lithium triniobate (LiNb$_{3}$O$_{8}$) in Cmcm, fluorine replacing oxygen, Wyckoff site 4c, atomic coordinates 0, 0.92, 0.25 / r2SCAN with HSE06 band edges (remark: further charges may be stable) / donor ionization energy (+1/0): 0.18 eV
C6H6I2N2O in P-1 / r2SCAN+rVV10 shifted to the HSE06 gap / Abbe number (ν$_{d}$): 9.9
Hf$_{2}$MoCo in Fm$\bar{3}$m / r2SCAN+SOC / Hf orbital moment for magnetization along [1 1 $\bar{1}$]: -0.011 Bohr magnetons / Hf orbital moment for magnetization along [1 $\bar{1}$ 0]: -0.005 Bohr magnetons
Sc2AuS in Cmcm, 197Au Mössbauer spectrum / DFT-r2SCAN / ΔE$_{Q}$(Au): -3.35 mm/s / electric field gradient (EFG) V$_{zz}$ at gold nuclei: -30.7 ×10²¹ V/m² / quadrupole asymmetry parameter for gold: 0.42
orthorhombic GeAsSe(001) with a cubic Ca$_{3}$BiN(100) overlayer / r2SCAN+rVV10 with HSE06 band edges (remark: this method missed its lab check) / barrier height for electrons going from the substrate to the film: -0.04 eV
ML bismuth oxyiodide in contact with palladium ditelluride / r2SCAN+rVV10 with HSE06 band edges (remark: this method failed a lab check: a barrier's change between two contacts, against spectra) / electron injection barrier: -0.167 eV
HfZr$_{2}$Se$_{6}$ in P$\bar{3}$m1, mobile holes (h⁺) / r2SCAN+SOC (remark: The undoped crystal's own electrons and holes change the coefficient by 10 μV/K or more up to 10¹⁸ per cm³ at 600 K and up to 10¹⁹ at 900 K, and the second set's often at heavier doping and lower temperature too. Those values hang on the gap, and on giving electrons and holes the same relaxation time. r2SCAN usually makes a gap too narrow. HSE06 gives these bands a gap of 0.82 eV) / S (300 K, doping 1e+21 cm⁻³): 31 μV K⁻¹
Eu2PdAuIn4 in Amm2, 197Au Mössbauer spectrum / DFT-r2SCAN / ΔE$_{Q}$(Au): -0.90 mm/s / electric field gradient (EFG) V$_{zz}$ at gold nuclei: -8.39 ×10²¹ V/m² / quadrupole asymmetry parameter for gold: 0.27
tetragonal platinum monoxide, electrons in the conduction band / HSE06+SOC / S (900 K, doping 1e+18 cm⁻³): -456 μV K⁻¹ / S (900 K, doping 1e+19 cm⁻³): -569 μV K⁻¹ / S (900 K, doping 1e+20 cm⁻³): -376 μV K⁻¹ / S (900 K, doping 1e+21 cm⁻³): -186 μV K⁻¹
BiITe on PtSe2 / r2SCAN+rVV10 with HSE06 band edges (remark: this method failed a lab check: barrier for holes) / barrier height for holes going from the bottom layer to the top layer: -0.062 eV
VMoNiIr in Pmmm / DFT-r2SCAN / electric field gradient (EFG) V$_{zz}$ at molybdenum nuclei: 1.79 ×10²¹ V/m² / quadrupole asymmetry parameter for molybdenum: 0.85
CrNi$_{2}$Ir$_{2}$ in Immm, Ir-193 Moessbauer spectrometry / DFT-r2SCAN / ΔE$_{Q}$(Ir): -1.20 mm/s / electric field gradient (EFG) V$_{zz}$ at iridium nuclei: -7.42 ×10²¹ V/m² / quadrupole asymmetry parameter for iridium: 0.55
V4AuZnC2 in P-6m2 / DFT-r2SCAN / electric field gradient (EFG) V$_{zz}$ at gold nuclei: -21.7 ×10²¹ V/m² / quadrupole asymmetry parameter for gold: 0.00 / magnitude of the Au quadrupole coupling constant: 287 MHz / highest-frequency Au NQR line: 143 MHz
rock-salt AgBr in Fm-3m / GW (G0W0 from r2SCAN) / calculated SOC-corrected band gap: 2.52 eV; vs expt.: band gap = 2.68 eV
ZrTiO4 in P1, electrons / HSE06+SOC (remark: The electrons are so heavy that they may hop rather than move in bands, which the calculation assumes) / maximum PF/τ at 900 K: 11 ×10¹⁰ W/(m K² s)
NiRh$_{3}$Ir$_{12}$ in P4/mmm / r2SCAN+SOC / Ni orbital magnetic moment (spin quantization axis along c): 0.017 Bohr magnetons / Ni orbital moment for magnetization along [110]: 0.009 Bohr magnetons
Mg$_{8}$Ir$_{2}$Au in C2/m, Au-197 Moessbauer spectrometry / DFT-r2SCAN / ΔE$_{Q}$(Au): 1.94 mm/s / electric field gradient (EFG) V$_{zz}$ at gold nuclei: 15.9 ×10²¹ V/m² / quadrupole asymmetry parameter for gold: 0.99
Ba$_{3}$SrIr$_{2}$O$_{9}$ in C2/c / DFT-r2SCAN / magnitude of the Ir quadrupole coupling constant: 427 MHz / highest-frequency Ir NQR line: 214 MHz
VAu$_{2}$ in Immm / r2SCAN+SOC / orbital magnetic moment of vanadium with spins along [1 −0.03 0.76]: 0.025 Bohr magnetons / orbital magnetic moment of vanadium with spins along [−0.03 1 0.01]: -0.018 Bohr magnetons
BaSr$_{2}$O$_{3}$ in Immm, hydrogen in an interstitial position, optimal growth conditions for forming the defect / r2SCAN with HSE06 band edges / defect formation energy E^f for a mid-gap Fermi level: 0.82 eV
PtN2 in Pa-3, N vacancy / DFT-HSE06 / transition level ε(+1/0) measured from the VBM: 0.74 eV / donor ionization energy (+1/0): 1.71 eV / acceptor ionization energy (0/-1): 1.33 eV / transition level ε(0/-1) measured down from the CBM: 1.12 eV
cubic magnesium sulfide (100) with an orthorhombic bismuth indate (110) overlayer / r2SCAN+rVV10 with HSE06 band edges / barrier height for electrons going from the substrate to the film: -1.16 eV
Ga$_{2}$TeS$_{2}$ in Cc / r2SCAN+rVV10 / rms displacement u$_{rms}$ of S along [100] at T = 298 K: 0.117 Å / RMS atomic displacement (S, b axis, 298 K): 0.121 Å / rms displacement of S along c at 298 K: 0.134 Å
MgPd$_{3}$Au$_{2}$ in P$\bar{6}$2m / DFT-r2SCAN / electric field gradient (EFG) V$_{zz}$ at gold nuclei: -10.8 ×10²¹ V/m² / quadrupole asymmetry parameter for gold: 0.00 / magnitude of the Au quadrupole coupling constant: 143 MHz / highest-frequency Au NQR line: 71.4 MHz
BaMg4Zn4 in P42/nmc / DFT-r2SCAN / universal anisotropy index A^U: 10
HfMnGe in P$\bar{6}$2m / DFT-r2SCAN / magnetic Curie temperature: 367 K / T$_{MFA}$: 767 K / Curie-Weiss temperature θ$_{CW}$: 767 K / spin wave (SW) bandwidth W$_{SW}$: 298 meV
La$_{3}$NiIr$_{2}$Sn$_{3}$ in P$\bar{6}$2m, Ir-193 Moessbauer spectrometry / DFT-r2SCAN / ΔE$_{Q}$(Ir): 6.27 mm/s / electric field gradient (EFG) V$_{zz}$ at iridium nuclei: 40.7 ×10²¹ V/m² / quadrupole asymmetry parameter for iridium: 0.00
AgAu$_{6}$ in R$\bar{3}$ / DFT-r2SCAN / electric field gradient (EFG) V$_{zz}$ at gold nuclei: 3.24 ×10²¹ V/m² / quadrupole asymmetry parameter for gold: 0.26 / magnitude of the Au quadrupole coupling constant: 42.9 MHz / highest-frequency Au NQR line: 21.7 MHz
Mn$_{3}$Pt in P$\bar{4}$m2 / r2SCAN+SOC / anisotropy constant K: -1.06 MJ/m³ / magnetocrystalline anisotropy energy: -0.13 meV per magnetic atom
La2Mg4NiAu in Amm2, 197Au Mössbauer spectrum / DFT-r2SCAN / ΔE$_{Q}$(Au): 3.57 mm/s / electric field gradient (EFG) V$_{zz}$ at gold nuclei: 33.4 ×10²¹ V/m² / quadrupole asymmetry parameter for gold: 0.20
a-Ti$_{0.9}$Zr$_{0.1}$O$_{2}$ on a gallium antimonide substrate / DFT-r2SCAN (remark: a learned potential made the glass; this method failed its lab check) / density ρ of the insulating film: 3.494 g/cc / optical dielectric constant of the insulator: 4.691
cesium hexafluorozirconate (Cs$_{2}$ZrF$_{6}$) in P$\bar{3}$m1, chromium replacing zirconium, optimal growth conditions for forming the defect / r2SCAN with HSE06 band edges / defect formation energy E^f for a mid-gap Fermi level: 0.08 eV